indium aluminum selenide (InAlSe3) (R32, no. 155) by PET-MAD-S 1.6 (machine-learned potential) -> GH 27.50 GPa, VRH-averaged elastic modulus E 73.36 GPa, stiffness matrix element C11 118.8 GPa, stiffness matrix element C12 61.82 GPa, stiffness matrix element C13 46.38 GPa, stiffness matrix element C33 116.8 GPa
InGaAsSb (Pmm2), neutral Sb-on-As antisite, 32-atom cell, from the pure elements by DFT (PBEsol) -> energy of formation 0.2 eV
Ni-In-Bi compound Ni3In2Bi2 (C2/m, no. 12), (001) face, 15.4 Å thick film by r2SCAN meta-GGA -> workfunction 4.3 eV
BeSiP2, (11-20) surface slab, slab thickness of about 11 Å, indexed in the ordered cell, P atoms nearest the surface replaced with Sb by DFT (PBEsol) -> electron affinity (EA) 4.8 eV
Pd-Au compound PdAu, (11-20) surface slab, ~8 Å thick ({110} of the parent cubic lattice), outermost Pd replaced by Ni by DFT (PBEsol) -> net magnetization 0.2 μB/atom
trigonal strontium digermanide(11-20), 12.5 Å thick film by WC -> computed bandgap energy 0.0 eV
GaAlN2 (Cm), (010) surface, 6.3 Å film by DFT (PBEsol) -> ionization energy 5.9 eV
Mn-Co-Ni compound MnCoNi6 (P4/mmm, no. 123), neutral V_Mn center, supercell size: 32 atoms, reference: pure elements by PET-OMat-S (machine-learned potential) -> energy of formation 2.0 eV
CaGa4O7 (C2/c), neutral Ga vacancy (site 2 of 2), 24-atom cell by PBEsol+D3(BJ) -> total spin moment ms of the cell 3 μ_B, maximum spin magnetic moment on a single atom 0.455 μ_B
hafnium titanium oxide (HfTi3O8) (I-42m, no. 121) by DFT (PBE) -> average electronic part of the relative permittivity 6.961, long-wavelength refractive index n∞ averaged over polarisation directions 2.638, birefringence (ne − no) -0.365
MnP-type cobalt monoarsenide(010), 3.4 Å thick film by DFT (PBEsol) -> average nearest-neighbor distance 2.300 Å, film thickness measured between the outermost atomic centers 2.466 Å, shortest interatomic contact 2.300 Å
Nb2W3 (I4/mmm), neutral W vacancy (next to 8 W), 25-atom cell by LAK -> N(E) within ~0.4 eV of EF 0.697 states/eV per atom
BeGePAs(11-20) (R3m, no. 160), 9.5 Å thick film by r2SCAN meta-GGA -> electron affinity (EA) 5.0 eV
Hf3ZrC2N2 (Pm), neutral N vacancy (next to 4 Hf and 2 Zr), 32-atom cell by DFT-LDA -> N(E) within ~0.4 eV of EF 0.232 states/eV per atom
Mg2CdZnS2O2 (Pm, no. 6) by DFT (PBEsol) -> GH 23.66 GPa, VRH-averaged elastic modulus E 64.66 GPa, maximum zone-centre vibrational frequency of the computational cell 576.2 1/cm, formation energy referenced to the Pm phases of Mg2CdZnO4 and Mg2CdZnS4 44.92 meV atom⁻¹, Hill-averaged Poisson ratio 0.366, polycrystalline longitudinal sound velocity 5.322 km/s
tungsten molybdenum sulfide (WMoS4) (P-3m1, no. 164), neutral S_i center, cell size N_atoms = 48 by PBE+D3(BJ) -> displacement d_max of the most displaced host atom 2.397 Å